Computed values

compound; space group; system; method; median free path (heat carriers) [nm]; median speed (heat carriers) [km/s]; median lifetime (heat carriers) [ps]
Cu2ZnSnSeS3; P1, no. 1; temp. 300 K; r2SCAN; 220; 2.6; 79
Li16Ta2ON8; R-3, no. 148; temp. 300 K; r2SCAN; 29; 4.2; 6.8
BaCo(PO4)2; R-3; at 300 K; r2SCAN+U; 15; 2.8; 5.8
V2O5; C2/m, no. 12; temp. 300 K; r2SCAN+rVV10; 24; 3.5; 6.3